Calculated properties

formula  space group  method  remark  enthalpy of formation [eV per atom]  observed
tetragonal IrO2 (iridium oxide)  #136  r2SCAN meta-GGA  doubtful: it includes the strain energy of another functional's geometry  -0.94  formation enthalpy = -58 kcal/mol (298 K)